Calculated properties

kappa-phase Hf<sub>9</sub>Mo<sub>4</sub>Ni
functional: r2SCAN
V/N: 19.6 Å3/atom

VW3Mo2 (Cmmm)
functional: r2SCAN
average QTAIM atomic volume of V: 10.7 Å³
average QTAIM atomic volume of W: 17.0 Å³
average QTAIM atomic volume of Mo: 15.3 Å³

Ni<sub>6</sub>CuZn (P-6m2, #187)
functional: r2SCAN
intensity reflection coefficient at 450 nm: 57 %
intensity reflection coefficient at 550 nm: 66 %
intensity reflection coefficient at 633 nm: 67 %
intensity reflection coefficient at 650 nm: 67 %

Cs<sub>2</sub>LiCaBr<sub>5</sub> (Cmc2<sub>1</sub>, #36)
functional: r2SCAN+rVV10
electron effective mass: 0.86 m0

Cs<sub>2</sub>HfBi<sub>2</sub> (Ibam, #72)
functional: HSE06
computed smallest valence-to-conduction band separation at the same k-point: 0.72 eV
computed energy gap including spin-orbit interaction: 0.53 eV
computed smallest direct gap including spin–orbit coupling (SOC): 0.62 eV

MgSn(AsO<sub>4</sub>)<sub>2</sub> (C2/m, #12)
functional: r2SCAN
V<sub>zz</sub>(Mg): -2.96 ×10²¹ V/m²
asymmetry parameter of the electric field gradient at Mg: 0.27
absolute value of the nuclear quadrupole coupling constant of magnesium: 14.2 MHz
highest pure quadrupole resonance frequency of magnesium: 4.21 MHz
V<sub>zz</sub>(Sn): -8.29 ×10²¹ V/m²
asymmetry parameter of the electric field gradient at Sn: 0.32

NaPbLaBr<sub>6</sub> (P-31c, #163)
functional: r2SCAN+rVV10
in-plane (ab) electron effective mass: 7.1 m0
electron effective mass along the c axis: 4.6 m0

Ce3Co11B4 (P6/mmm)
functional: r2SCAN
per-atom electron population of the occupied Ce(5d) states: 2.6
mean energy of the filled cerium 5d states measured from the Fermi level: -3.07 eV
per-atom electron population of the occupied Ce(4f) states: 1.1
mean energy of the filled cerium 4f states measured from the Fermi level: -0.99 eV
per-atom electron population of the occupied Co(3d) states: 7.8
mean energy of the filled cobalt 3d states measured from the Fermi level: -2.41 eV